{"compound": "SiO2 on Si(001) (model 3)", "system": "Si atom (bonded to 1 P at 2.30 Å and 3 Si at 2.36 to 2.41 Å; bonded to the added P; 2.1 Å into the Si from the interface) at a Si dangling bond (backed by three Si, a centre of the Pb family) with P in place of the Si (charge 0; 0.8 Å into the Si from the interface) in a stack", "method": "r2SCAN ΔSCF on HSE06 geometries", "remark": "atoms' shifts narrowly missed their lab check; one small model of the interface; the frozen core made Si's shifts 12% too large in test molecules", "Si 2p chemical shift relative to the same atom in the absence of the defect [eV]": 0.36}